Simulation summary

tetragonal Al₂Ca₃O₆ (#139), (001)-oriented surface
functional: the study of adsorption in HSE06 (starting from r2SCAN's structures)
ΔE_F* (HSE06): 1.61 eV

orthorhombic Hf₂Sr₃O₇ (#68), (010)-oriented surface, slab: large
functional: the study of adsorption in HSE06 (starting from r2SCAN's structures)
ΔE_F* (HSE06): 0.889 eV

perovskite ScLaO₃, (100)-oriented surface
functional: the study of adsorption in HSE06 (starting from r2SCAN's structures)
ΔE_F* (HSE06): 0.42 eV

BaCaGa4O8 (Imm2), (110) surface
functional: the study of adsorption in HSE06 (starting from r2SCAN's structures)
ΔE_F* (HSE06): 0.16 eV

monoclinic LuYO₄ (#8), (010)-oriented surface
functional: the study of adsorption in HSE06 (starting from r2SCAN's structures)
ΔE_F* (HSE06): -0.13 eV

tetragonal Hf₃Ba₄O₁₀ (#139), (001)-oriented surface
functional: the study of adsorption in HSE06 (starting from r2SCAN's structures)
ΔE_F* (HSE06): 0.96 eV

monoclinic Zr₃Ca₂O₈ (#12), (100)-oriented surface, slab: large
functional: the study of adsorption in HSE06 (starting from r2SCAN's structures)
ΔE_F* (HSE06): 1.953 eV

tetragonal BaO₂ (#139), (001)-oriented surface, slab: large
functional: the study of adsorption in HSE06 (starting from r2SCAN's structures)
ΔE_F* (HSE06): 1.221 eV

tetragonal CaSr₄O₅ (#87), (001)-oriented surface
functional: the study of adsorption in HSE06 (starting from r2SCAN's structures)
ΔE_F* (HSE06): 0.80 eV

SrSc2O4 (Cmcm), (130) surface
functional: the study of adsorption in HSE06 (starting from r2SCAN's structures)
ΔE_F* (HSE06): 0.70 eV